Simulation summary

Calculations on an In atom (bonded to 6 O at 2.14 to 2.22 Å) in amorphous indium gallium zinc oxide with an atomic ratio of In:Ga:Zn = 5:1:3 (pristine, quenched model 1) with HSE06 on r²SCAN geometries (remark: such values missed their lab check, which had only other elements; a learned potential made the glass) yield a ¹¹⁵In NMR quadrupolar coupling parameter C_Q of 120 MHz. With LAK on r²SCAN geometries, we obtain for an In atom (bonded to 6 O; 3.51 Å from the defect) at an O vacancy holding one H (charge +1; as H on metal; the missing O was bonded to 1 In, 1 Ga and 2 Zn; nearest metals Zn at 1.8 Å, Zn at 2.1 Å, In at 2.5 Å, Ga at 2.9 Å and Zn at 3.4 Å) in amorphous indium gallium zinc oxide with an atomic ratio of In:Ga:Zn = 4:2:3 (remark: such values missed their lab check, which had only other elements; a learned potential made the glass) a ¹¹⁵In NMR quadrupolar coupling parameter C_Q of 166 MHz. With r²SCAN, we obtain for an In atom (bonded to 5 O; to 6 O without the defect; 3.78 Å from the defect) at an O vacancy (charge +2; the missing O was bonded to 2 In and 1 Zn; nearest metals In at 2.0 Å, In at 2.1 Å, Zn at 2.3 Å, Ga at 3.1 Å and Zn at 3.2 Å) in amorphous InGaZnO4 of low density (5.24 g/cm³) (remark: such values missed their lab check, which had only other elements; a learned potential made the glass; includes a lasting rearrangement of the glass) a ¹¹⁵In NMR quadrupolar coupling parameter C_Q of -147 MHz and an asymmetry ηQ of the quadrupole coupling tensor of 0.43. Calculations on an In atom (with a share of the trapped electrons; neighbours O at 2.10, 2.30 and 2.33 Å; nearest metal Zn at 2.58 Å; 3.13 Å from the defect) at interstitial H (charge -1; as a hydroxyl; nearest metals Zn at 2.3 Å, Zn at 2.4 Å, Zn at 2.5 Å, In at 2.8 Å and Zn at 3.0 Å) in amorphous indium-zinc oxide (1:2 In:Zn) with LAK on r²SCAN geometries (remark: such values missed their lab check, which had only other elements; a learned potential made the glass; metals trap two of the electrons, and in HSE06 such forms are almost never as stable as charge +1) yield a ¹¹⁵In NMR quadrupolar coupling parameter C_Q of -508 MHz and an asymmetry ηQ of the quadrupole coupling tensor of 0.35. Calculations on an In atom (bonded to 5 O at 2.08 to 2.17 Å) in amorphous indium gallium zinc oxide with an atomic ratio of In:Ga:Zn = 2:2:1 (pristine, quenched model 6) with HSE06 on r²SCAN geometries (remark: such values missed their lab check, which had only other elements; a learned potential made the glass) yield a ¹¹⁵In NMR quadrupolar coupling parameter C_Q of 188 MHz. With r²SCAN, we obtain for an In atom (bonded to 4 O; 3.66 Å from the defect) at interstitial H (charge -1; as H on metal; nearest metals Zn at 1.7 Å, Ga at 1.8 Å, In at 2.6 Å, Ga at 3.2 Å and Zn at 3.2 Å) in amorphous indium gallium zinc oxide with an atomic ratio of In:Ga:Zn = 3:1:2 (remark: such values missed their lab check, which had only other elements; a learned potential made the glass; usually not the lowest form at this charge) a ¹¹⁵In NMR quadrupolar coupling parameter C_Q of 118 MHz and an asymmetry ηQ of the quadrupole coupling tensor of 0.50. With HSE06 on r²SCAN geometries, we obtain for an In atom (bonded to 5 O; 3.61 Å from the defect) at an O vacancy (charge 0; the missing O was bonded to 2 In and 1 Ga; nearest metals In at 1.7 Å, In at 1.8 Å, Ga at 2.2 Å, In at 3.6 Å and Zn at 3.8 Å) in amorphous indium gallium zinc oxide with an atomic ratio of In:Ga:Zn = 10:1:1 (remark: such values missed their lab check, which had only other elements; a learned potential made the glass; it may ionize in a larger cell) a ¹¹⁵In NMR quadrupolar coupling parameter C_Q of -135 MHz. Calculations on an In atom (bonded to 5 O; 2.92 Å from the defect) at interstitial H (charge +1; as a hydroxyl; nearest metals Zn at 2.5 Å, In at 2.6 Å, Ga at 2.7 Å, In at 2.8 Å and Zn at 2.9 Å) in amorphous indium gallium zinc oxide with an atomic ratio of In:Ga:Zn = 1:1:4 with LAK on r²SCAN geometries (remark: such values missed their lab check, which had only other elements; a learned potential made the glass) yield a ¹¹⁵In NMR quadrupolar coupling parameter C_Q of -200 MHz. With HSE06 on r²SCAN geometries, we obtain for an In atom (neighbours O at 2.10, 2.13, 2.18, 2.34 and 2.46 Å; H at 1.92 Å; nearest metal In at 3.07 Å; 1.92 Å from the defect) at an O vacancy holding two H (charge +2; as one H on metal and a hydroxyl; the missing O was bonded to 2 In and 2 Zn; nearest metals In at 2.2 Å, In at 2.6 Å, Zn at 2.7 Å, Zn at 3.0 Å and In at 3.8 Å) in amorphous indium gallium zinc oxide with an atomic ratio of In:Ga:Zn = 2:1:2 (remark: such values missed their lab check, which had only other elements; a learned potential made the glass; the structure isn't a minimum in HSE06) a ¹¹⁵In NMR quadrupolar coupling parameter C_Q of -226 MHz and an asymmetry ηQ of the quadrupole coupling tensor of 0.56. Calculations on an In atom (bonded to 6 O and 1 H; to 6 O without the defect; 2.44 Å from the defect) at interstitial H (charge -1; as H on metal; nearest metals Zn at 1.6 Å, In at 2.0 Å, In at 2.4 Å, Zn at 2.8 Å and Ga at 3.7 Å) in amorphous indium gallium zinc oxide with an atomic ratio of In:Ga:Zn = 2:1:1 with r²SCAN (remark: such values missed their lab check, which had only other elements; a learned potential made the glass; usually not the lowest form at this charge; includes a lasting rearrangement of the glass) yield a ¹¹⁵In NMR quadrupolar coupling parameter C_Q of 211 MHz and an asymmetry ηQ of the quadrupole coupling tensor of 0.70. With r²SCAN, we obtain for an In atom (bonded to 5 O; 3.63 Å from the defect) at an O vacancy (charge 0; the missing O was bonded to 4 In; nearest metals In at 1.7 Å, In at 1.9 Å, In at 2.4 Å, In at 2.7 Å and In at 3.5 Å) in amorphous indium gallium zinc oxide with an atomic ratio of In:Ga:Zn = 4:1:1 (remark: such values missed their lab check, which had only other elements; a learned potential made the glass) a ¹¹⁵In NMR quadrupolar coupling parameter C_Q of 326 MHz and an asymmetry ηQ of the quadrupole coupling tensor of 0.33. With r²SCAN, we obtain for an In atom (bonded to 5 O; 2.69 Å from the defect) at interstitial H (charge -1; as a hydroxyl; nearest metals In at 2.7 Å, In at 2.7 Å, In at 2.7 Å, Ga at 2.8 Å and In at 3.2 Å) in amorphous indium-gallium oxide (3:1 In:Ga) (remark: such values missed their lab check, which had only other elements; a learned potential made the glass; metals trap two of the electrons, and in HSE06 such forms are almost never as stable as charge +1; includes a lasting rearrangement of the glass) a ¹¹⁵In NMR quadrupolar coupling parameter C_Q of 224 MHz and an asymmetry ηQ of the quadrupole coupling tensor of 0.51. With r²SCAN, we obtain for an In atom (with a share of the trapped electrons; neighbours O at 2.08, 2.21, 2.26, 2.28 and 2.37 Å; nearest metal Ga at 2.80 Å; 1.86 Å from the defect) at an O vacancy (charge 0; the missing O was bonded to 1 In, 1 Ga and 2 Zn; nearest metals Ga at 1.7 Å, In at 1.9 Å, Zn at 2.0 Å, Zn at 2.6 Å and Ga at 2.8 Å) in amorphous In-Ga-Zn oxide (In:Ga:Zn = 2:1:3) (remark: such values missed their lab check, which had only other elements; a learned potential made the glass; it may ionize in a larger cell) a ¹¹⁵In NMR quadrupolar coupling parameter C_Q of -237 MHz and an asymmetry ηQ of the quadrupole coupling tensor of 0.17. With LAK on r²SCAN geometries, we obtain for an In atom (bonded to 6 O at 2.09 to 2.47 Å) in amorphous indium gallium zinc oxide with an atomic ratio of In:Ga:Zn = 1:2:1 (pristine, quenched model 3) (remark: such values missed their lab check, which had only other elements; a learned potential made the glass; the sign means little, as η is near 1) a ¹¹⁵In NMR quadrupolar coupling parameter C_Q of -118 MHz. With HSE06 on r²SCAN geometries, we obtain for an In atom (bonded to 5 O at 2.08 to 2.42 Å) in amorphous indium-zinc oxide (1:1 In:Zn) (pristine, quenched model 2) (remark: such values missed their lab check, which had only other elements; a learned potential made the glass) a ¹¹⁵In NMR quadrupolar coupling parameter C_Q of 186 MHz. With r²SCAN, we obtain for an In atom (bonded to 6 O; 3.34 Å from the defect) at interstitial H (charge +1; as a hydroxyl; nearest metals In at 2.4 Å, In at 2.5 Å, In at 2.6 Å, Ga at 3.1 Å and In at 3.1 Å) in amorphous indium gallium zinc oxide with an atomic ratio of In:Ga:Zn = 3:1:1 (remark: such values missed their lab check, which had only other elements; a learned potential made the glass) a ¹¹⁵In NMR quadrupolar coupling parameter C_Q of 202 MHz and an asymmetry ηQ of the quadrupole coupling tensor of 0.73. Calculations on an In atom (bonded to 6 O at 2.09 to 2.57 Å) in amorphous indium-zinc oxide (2:1 In:Zn) (pristine, quenched model 2) with LAK on r²SCAN geometries (remark: such values missed their lab check, which had only other elements; a learned potential made the glass) yield a ¹¹⁵In NMR quadrupolar coupling parameter C_Q of -184 MHz. Calculations on an In atom (bonded to 5 O and 1 H; to 6 O without the defect; 2.08 Å from the defect) at an O vacancy holding two H (charge 0; as two H on metals; the missing O was bonded to 3 In; nearest metals In at 2.0 Å, In at 2.4 Å, In at 2.5 Å, In at 2.6 Å and In at 3.1 Å) in amorphous indium gallium zinc oxide with an atomic ratio of In:Ga:Zn = 5:1:6 with HSE06 on r²SCAN geometries (remark: such values missed their lab check, which had only other elements; a learned potential made the glass; includes a lasting rearrangement of the glass) yield a ¹¹⁵In NMR quadrupolar coupling parameter C_Q of 261 MHz. With HSE06 on r²SCAN geometries, we obtain for an In atom (bonded to 6 O at 2.13 to 2.28 Å) in amorphous indium gallium zinc oxide with an atomic ratio of In:Ga:Zn = 1:1:2 (pristine, quenched model 6) (remark: such values missed their lab check, which had only other elements; a learned potential made the glass) a ¹¹⁵In NMR quadrupolar coupling parameter C_Q of -227 MHz. Calculations on an In atom (bonded to 5 O at 2.05 to 2.18 Å) in glassy In2O3 (pristine, quenched model 3) with r²SCAN (remark: such values missed their lab check, which had only other elements; a learned potential made the glass; the sign means little, as η is near 1) yield a ¹¹⁵In NMR quadrupolar coupling parameter C_Q of 122 MHz and an asymmetry ηQ of the quadrupole coupling tensor of 0.96. Calculations on an In atom (bonded to 5 O at 2.08 to 2.25 Å) in amorphous indium-gallium oxide (1:2 In:Ga) (pristine, quenched model 2) with r²SCAN (remark: such values missed their lab check, which had only other elements; a learned potential made the glass) yield a ¹¹⁵In NMR quadrupolar coupling parameter C_Q of -255 MHz and an asymmetry ηQ of the quadrupole coupling tensor of 0.41. With HSE06 on r²SCAN geometries, we obtain for an In atom (bonded to 5 O at 2.10 to 2.15 Å) in amorphous In-Ga oxide (In:Ga = 1:1) (defect-free, quenched sample 2) (remark: such values missed their lab check, which had only other elements; a learned potential made the glass) a ¹¹⁵In NMR quadrupolar coupling parameter C_Q of -161 MHz.